First-principles data

We ran PBE+U on GdNb2Fe10 [Immm] and found that its volume per atom is 13.8 Å^3/atom.

We ran DFT-PBEsol on spinel Rh$_{2}$CuSe$_{4}$ (-0.5% biaxial strain parallel to (110)) and found that its volume per atom is 19.0 Å^3/atom.

We ran DFT-PBE on Co$_{7}$AgO$_{8}$ [R$\bar{3}$m, no. 166] (-1.5% axial strain in the [0001] direction) and found that its volume per atom is 9.8 Å^3/atom.

We ran DFT-PBEsol on ZrVSiGe [Pm] and found that its average distance from the V site to its 7 nearest neighbors is 2.631 Å.

When NiFe$_{4}$ [Fmmm, no. 69] (-1% biaxial strain parallel to (001)) is calculated with EAM (force field), the volume per atom is 11.5 Å^3/atom.

We ran DFT-r2SCAN on Cs2Sn2Cl3I3 [P-4m2] and found that its hole effective mass (harmonic mean over directions) is 0.045 m_0.

We ran DFT-PBEsol on GaInNSb [P3m1, no. 156] (+0.5% biaxial strain parallel to (0001)) and found that its electronic DOS in a window of about ±0.2 eV centered on the Fermi energy is 0.210 states/eV per atom, its strain energy E$_{s}$ is 0.356 meV/atom and its average in-plane stress (σ$_{xx}$ + σ$_{yy}$)/2 (tensile > 0) is 0.631 GPa.

We ran DFT-PBE on TaIr [P4/mmm] and found that its heat of formation is -0.59 eV per atom.